DFT results

PBE run on LaScNi₄B₄ (No. 5) finished: net magnetic moment = 0.00 μB/atom
r²SCAN run on ε-Tm₂S₃ finished: density = 5.97 g/cm³, energy above competing phases = 13 meV/atom; vs observed: Tm2S3 (new type): density 6.06 g/cm³ (phase obtained by shock compression)
r²SCAN run on HfTiF6 (Fm-3m) finished: volume = 17.3 Å³/atom
r²SCAN run on ordered Cs₀.₅Li₀.₅Si (No. 122) finished: density = 2.49 g/cm³, energy above competing phases = 52 meV/atom, cohesive energy = 3.03 eV/atom